First-principles data

| formula | space group | system | experiment | method | remark | result |
|---|---|---|---|---|---|---|
| YBr4O(ClO2) | Pc | - | - | r2SCAN, of the electrons alone | - | birefringence 0.861; refractive index 2.100 |
| CaOsB | P4/nmm | - | - | r2SCAN | - | formation energy -0.26 eV/atom |
| Y2Re2I | R-3m | - | - | r2SCAN+rVV10 | - | highest plasma frequency of any direction 2.76 eV; ratio of the middle to the lowest plasma frequency 3.8 |
| CsNbF6 | R-3 | - | - | r2SCAN+rVV10 | - | density 4.12 g/cm³; cohesive energy 5.06 eV/atom |
| RbCuO2 | Cmcm | gap: HSE06 | - | the Bethe-Salpeter equation (on r2SCAN's bands, from HSE06's gap) | - | photon energy of the first bright exciton (counted from HSE06's gap) 2.61 eV |
| Bi2Te3 | P-3m1 | - | Bi2Te3 (rhombohedral, R-3m): density 7.7 g/cm³ (293 K) | r2SCAN+D4 | - | density 7.38 g/cm³; energy above competing phases -60 meV/atom |
| Tl2SeO3 | P6_3 | - | - | r2SCAN+rVV10 | - | formation energy -0.89 eV/atom |
| CuZrN2 | P63/mmc | - | - | r2SCAN | - | size of the spin polarisation at Fermi level 58 % |
| Si2TeS3 | C2 | - | - | r2SCAN | - | net magnetic moment 0.00 μB/atom |
| BaCuInSe3 | Cmcm | gap: HSE06, wavelength: 589, thickness: 500 | - | r2SCAN | - | computed Kane energy of the transition across the least direct gap 0.36 eV |
| CaAl2Si2 | P-3m1 | - | - | r2SCAN | - | formation energy -0.36 eV/atom |
| Rb2NiCl6 | Fm-3m | gap: G0W0 | - | the Bethe-Salpeter equation (on r2SCAN's bands) | - | binding energy of the lowest singlet exciton by the Bethe-Salpeter equation 0.911 eV; separation of the first bright exciton from the lowest singlet 864 meV; height of the lowest singlet exciton above the lowest triplet 286.6 meV |
| Th5SbTe4 | I4/m | compare: mixture | - | LDA against the same mixture | - | energy in LDA above the mixture of its competing phases 80 meV per atom |
| NaTmTl4Pb2 | I4/mmm | - | - | r2SCAN | 4f moments left out | net magnetic moment 0.00 μB/atom |
| CaBeSiO4 | Cc | - | - | r2SCAN | - | computed band gap 5.61 eV |
| LiYIn2 | Cmcm | - | - | r2SCAN | - | phonon-limited resistivity at 300 K 24.7 μΩ cm |
| chalcopyrite LiInTe2 | - | - | - | r2SCAN, of the electrons alone, at long wavelengths | - | refractive index 2.528; birefringence 0.089 |
| RbAgTa2O6 | Fm-3m | - | - | LDA | - | density 8.74 g/cm³ |
| Lu5YNiCu3 | P4mm | - | - | r2SCAN | - | density 9.48 g/cm³; energy above competing phases 38 meV/atom; cohesive energy 4.43 eV/atom; states at Fermi level 0.70 per eV per atom |
| rutile-type IrO2 | - | wavelength: 633, thickness: 200 | - | PBEsol | - | yellowness b* -13; chroma C* 17; share of sunlight that a flat surface absorbs 61 %; transmittance of daylight through a film 200 nm thick 5 %; width of the hyperbolic range of photon energy 0.00 eV; contrast of the reflectance between polarisations at 633 nm 17 points |
| RbScZnPo3 | Cmcm | - | - | r2SCAN+rVV10 | - | volume 33.8 Å³/atom |
| LuNiGe3 | Cmmm | - | - | r2SCAN | - | density 8.66 g/cm³; energy above competing phases 6 meV/atom; cohesive energy 4.65 eV/atom; states at Fermi level 0.25 per eV per atom |
| TiIrSn4 | P4/nbm | - | - | PBEsol | - | formation energy -0.26 eV/atom |
| CsMoO2(AsO4) | Fddd | - | - | r2SCAN with independent particles and HSE06's gap | - | electronic permittivity by independent particles 3.48; Abbe number 28.6; spread of the onset of absorption between polarisations 0.26 eV; limiting solar efficiency of a film 500 nm thick 0.0 %; absorption coefficient at 589 nm 0.00 per μm |